According to hybrid DFT (HSE06), vacant O site near the boundary between non-crystalline HfO2 and non-crystalline In3GaZn2O8 (2.9 Å from interface 1 in a-In3GaZn2O8, coordinated by 2 Ga and 2 In) (remark: one site in one model; a charge may be bound only by the small cell; this method missed its lab check) has a Fermi contact coupling of 115In at the atom carrying the most spin, charge state +1 of 4040.0 MHz.
At the hybrid DFT (HSE06) level, an O vacancy with added F near the interface of amorphous SiO2 on amorphous InGaZnO4 (model 2) (0.4 Å into the amorphous SiO2 from interface 1) (remark: one site in one model; this method missed its lab check) shows a Fermi contact coupling of 115In at the atom carrying the most spin, charge state 0 of 9206.7 MHz.